Calculated properties

Crystal & Symmetry & Case & Theory & Remark & Result \\
\hline
Pt & Fm$\bar{3}$m & freestanding (110) thin film (t = 0.42 nm), 3-layer slab & RPBE on rescaled PBEsol geometries & - & largest local magnetic moment on any atom 0.53 Bohr magnetons; lowest site magnetic moment (largest moment taken as positive) 0.21 Bohr magnetons; sum of local magnetic moments per 3-atom cell 1.27 Bohr magnetons \\
amorphous In-Ga-Zn oxide (In:Ga:Zn = 3:1:1) & - & O atom (neighbours In at 2.09 Å (which has 5 O), In at 2.12 Å (5 O), In at 2.12 Å (5 O); 2.35 Å from the defect) at an O vacancy (charge 0; the missing O was bonded to 3 In and 1 Ga; nearest metals In at 1.7 Å, Ga at 1.7 Å, In at 2.6 Å, In at 2.8 Å and In at 3.5 Å), 1 eV broadening, energy scale calibrated to ZnO's measured peak & r2SCAN with half a core hole & such values missed their lab check; a learned potential made the glass & O K-edge XANES onset energy at σ = 0.25 Mb 530.91 eV; center of mass of the O K-edge XAS spectrum between 528 and 548 eV 538.37 eV; E$_{peak}$ (O K-edge XAS, peak 1 of 4) 532.7 eV; O K-edge absorption peak energy (2nd of 4 peaks) 536.8 eV; energy of the 3rd of 4 absorption maxima at the oxygen K edge 539.8 eV; X-ray absorption peak energy E$_{p}$ (O K edge, 4th of 4 peaks) 542.1 eV \\
hydroxylated ($\bar{1}$11) surface of monoclinic ZrO$_{2}$, with 4.5 bridging OH groups per nm² & - & reaction O-H* + MoCl5 → O-MoCl4* + HCl at a full inhibitor layer of acetylacetone (enol) (bound by Hacac + OH* → C5H7O2* + H2O; 3.0 per nm²), less one molecule per cell,, 1.33 nm² surface unit cell & r2SCAN+rVV10 & not checked against measurements; from a constrained structure, not a true saddle; the reference layer relaxed to a lower form; the top may be a constrained point on the way into the layer & TS energy relative to separated reactants -0.27 eV; ΔE$_{TS}$ = E$_{TS}$(with inhibitor) − E$_{TS}$(without inhibitor), best site on each surface 1.82 eV \\
second transition state in the aqueous cleavage of the Si-O bond of Si(OH)2-O in the ring Si(OH)2O(Si(OH)2O)2 (a cluster model of strained SiO2) by H3PO4 & - & 3 further explicit waters, etchant at 1 mol/L, associative path; at this point: Si-O breaks and 3 H transfers & B3LYP-D4/C-PCM & - & length of the Si–O bond to the leaving group 2.063 Å; magnitude of the imaginary wavenumber 782 1/cm \\
monoclinic (P21/c) ZrO$_{2}$ where Nb occupies 12.5% of the cation sites and N occupies 6.25% of the anion sites & - & no applied stress, one SQS realization with cell contents Zr$_{28}$Nb$_{4}$O$_{60}$N$_{4}$ & DFT-LDA & - & orientationally averaged static dielectric constant, clamped cell 21.5; lowest principal static dielectric constant at constant strain 17.1; intermediate principal value of the clamped static dielectric tensor 23.2; largest eigenvalue of the static dielectric tensor at fixed strain 24.2 \\
alpha-GeSe & - & Zr-for-Ge substitution & r2SCAN+rVV10 with HSE06 band edges & less sure for a partly filled d or f shell & (1+/2+) level relative to the valence band maximum 0.59 eV; (1+/2+) level's depth below the conduction band minimum 0.76 eV \\
N + Fe system (two neutral atoms in free space) & - & unrestricted formalism, lowest electronic state obtained & scalar-relativistic r2SCAN & - & N$_{α}$ − N$_{β}$ at R = 0.9 Å 1; N$_{α}$ − N$_{β}$ at R = 1 Å 1; N$_{α}$ − N$_{β}$ at R = 1.1 Å 1; N$_{α}$ − N$_{β}$ at R = 1.2 Å 1; N$_{α}$ − N$_{β}$ at R = 1.3 Å 3; N$_{α}$ − N$_{β}$ at R = 1.4 Å 3 \\
Zr + Os system (two neutral atoms in free space) & - & collision: head-on, energy: CM frame, electronic state: lowest found & scalar-relativistic ωB97M-V & not checked against measurements; lacks spin-orbit coupling, which matters here & classical turning point at 1 eV 1.661 Å; classical turning point at 3 eV 1.619 Å; classical turning point at 10 eV 1.517 Å; classical turning point at 30 eV 1.367 Å; classical turning point at 100 eV 1.154 Å \\
interstitial hydrogen in amorphous indium gallium oxide (In:Ga = 1:5) & - & 180-atom supercell, sample 3, E$_{F}$ at the CBM, referenced to ½H$_{2}$ & HISS & a learned potential made the glass; the activation energy is too high, to judge by measurements; the highest saddle's energy is only estimated & E$_{f}$ + E$_{m}$ (lowest formation energy, long-range migration barrier), q = +1 1.11 eV \\
tetragonal (P42/nmc) Hf$_{0.5}$Zr$_{0.5}$O$_{2}$:Pb with Pb at a cation-site fraction of 3.12% and compensating V_O at an O-site fraction of 1.56% & - & no applied stress, one SQS realization with cell contents Zr$_{16}$Hf$_{15}$PbO$_{63}$ & r2SCAN+rVV10 & - & effective coordination number (ECN) of O 3.3; d$_{mean}$(O), bond length 2.142 Å \\
Hf(OEt)4 adsorbed on Mo(110), with half a layer of O in threefold hollows (2×1) & - & non-dissociative adsorption, θ = 0.55 nm⁻² & r2SCAN+rVV10 & - & adsorption-induced deformation energy of the surface 0.78 eV; adsorbate distortion energy 1.67 eV; adsorbate-surface interaction energy E$_{int}$ at the adsorbed geometry -5.63 eV; nonlocal dispersion contribution to the adsorption energy -1.20 eV \\
AbA/CaC/AcA/CaC-stacked 4-layer WS$_{2}$ & - & registry given bottom first, anions in caps & rev-vdW-DF2 with spin-orbit coupling & not checked against measurements & proportion of the conduction-band-edge state localised in layer 1 from the bottom 15 %; proportion of the conduction-band-edge state localised in layer 2 from the bottom 47 %; proportion of the conduction-band-edge state localised in layer 3 from the bottom 21 %; proportion of the conduction-band-edge state localised in layer 4 from the bottom 17 % \\